DFT results

C2 Ca1 O6 Sr1 (Pmc2<sub>1</sub>, #26), Li dopant on a Sr site (Li<sub>Sr</sub>) / hybrid DFT (HSE06) (remark: further charges may be stable) / acceptor ionization energy (0/-): 0.82 eV / trap depth E<sub>c</sub> − E<sub>t</sub> (0/-): 5.97 eV
C3 N6 Sc2 (R-3c, #167), N interstitial (N<sub>i</sub>) / DD-RSH-CAM / trap level E<sub>t</sub> − E<sub>v</sub> (+/-): 3.26 eV / trap depth E<sub>c</sub> − E<sub>t</sub> (+/-): 2.72 eV / trap level E<sub>t</sub> − E<sub>v</sub> (-/3-): 4.00 eV / trap depth E<sub>c</sub> − E<sub>t</sub> (-/3-): 1.98 eV